Within r²SCAN+rVV10, bis(ethylcyclopentadienyl)ruthenium adsorbed on a full inhibitor layer of (dimethylamino)trimethylsilane (bound by SiMe3(NMe2) → SiC3H9* + C2H6N*; 0.7 per nm²) on amorphous SiO2 after drying, with exposed, strained Si and a free OH coverage of 1.4 per nm² (cell footprint 1.45 nm²) (remark: not checked against measurements; one patch of a glass that a learned potential made; the slab has a lower form) is found to have a molecular adsorption energy (negative if bound) of -1.05 eV. Within rev-vdW-DF2//r²SCAN+rVV10, H2 adsorbed on TiN(111) whose next N layer is entirely O, with one O in three carrying H, and with the surface product of O-H* + MoOCl4 → O-MoOCl3* + HCl (cell footprint 0.93 nm²) (remark: not checked against measurements; the precursor's own reaction is doubtful) is found to have a molecular adsorption energy (negative if bound) of -0.08 eV. Diethylzinc adsorbed on a full inhibitor layer of butanethiol (bound by BuSH + OH* → C4H9S* + H2O; 3.3 per nm²) on amorphous HfO2 with 6.7 OH per nm² (1.19 nm² cell) was studied in r²SCAN+rVV10 (remark: not checked against measurements; one patch of a glass that a learned potential made), where its molecular adsorption energy (negative if bound) equals -0.67 eV. Tris(acetylacetonato)ruthenium adsorbed on bare W(110) (1.48 nm² cell) was studied in rev-vdW-DF2//r²SCAN+rVV10 (remark: this method missed its lab check on desorption; crowded by its periodic images; the adsorbed molecule has a nearly broken bond), where its molecular adsorption energy (negative if bound) equals -6.98 eV.